Mn5Fe3Co4Sn2Si2 (I-42m) was studied in PBEsol, where its bulk elastic modulus equals 219 GPa.

Within HSE06, a (010) film of Sc3Sb2Te (about 12 Å thick ({110} on the underlying cubic axes)) (remark: doubtful) is found to have a WF of 3.96 eV.

CrCo5Ga4(110) (P4/mmm) (6.0 Å thick film) was studied in PBEsol, where its net spin moment equals 0.11 Bohr magnetons per atom.

Within r2SCAN, a neutral nitrogen-site vacancy (v_N) (next to 1 Cr, 3 Ti and 2 V) in Ti4VCrN6 (C2/m) (24-atom simulation cell) is found to have a N(E) within ~0.4 eV of E_F of 0.441 states/eV per atom, a spin polarization near the Fermi level of 6.95 %, a net spin magnetic moment per cell of 6.832 μ_B and a highest spin moment of any atom of 2.404 μ_B.

Within r2SCAN, CrNiP(001) (Pnma) (10.0 Å thick film) (remark: not the ground state; doubtful) is found to have a WF of 4.24 eV.

Mg8Au3Sn2 (Cmmm) was studied in MACE-MPA-0 (machine-learned potential), where its frequency of the lowest Γ-point optical mode (negative values denote imaginary frequencies) equals 43.39 1/cm.

Within HSE12s, FeCo3Ni2 (C2/m) is found to have a net spin moment of 1.92 Bohr magnetons per atom.

Within HSE06, In2BiSe2S2 (Imma) (remark: doubtful: it includes the strain energy of another functional's geometry) is found to have a heat of formation of -0.43 eV per atom.

W2SeTe3 (Cm) was studied in r²SCAN+rVV10, where its heat of formation equals -0.20 eV per atom.

Within r2SCAN, Ca2MnBiO6 (C2/m) (remark: not the ground state) is found to have a net spin moment of 0.32 Bohr magnetons per atom.

Within r2SCAN, a neutral Sn interstitial in Pb2SnS2Se (P1) (36-atom cell, from the pure elements) is found to have an E_f of 1.94 eV.

Within r2SCAN, NiAgCu5 (R3m) is found to have a N(E) within ~0.2 eV of E_F of 0.415 states/eV per atom, a spin polarization near the Fermi level of -21.38 % and a highest spin moment of any atom of 0.381 μ_B.